First-principles data

Within PBE+D3(BJ), a neutral C-on-Si antisite defect (CSi) (site 1 of 2) in 4H-silicon carbide (32 atoms per supercell) is found to have a calculated widest gap near the Fermi level of 2.026 eV and a calculated gap between filled and empty levels of 2.026 eV. In experiments on undoped SiC (4H, P63mc), the band gap is 3.2 eV (300 K).

Within PBE0@PBE, Mg5ZnO6 (Cmmm, #65) is found to have a calculated widest gap near the Fermi level of 5.558 eV and a calculated gap between filled and empty levels of 5.558 eV.